Simulation summary

Compound	Case	Theory	Remark	Vertical optical ionization energy, hole to the valence band, initial charge state +1 [eV]
monoclinic HfO2	Ni(Hf), total magnetic moment 1 μB for q = +1 and 2 μB for q = 0	DD-r2SCAN	the same atoms are lower as another defect; the spin is unsure; the host also self-traps holes; such values missed their lab check	2.08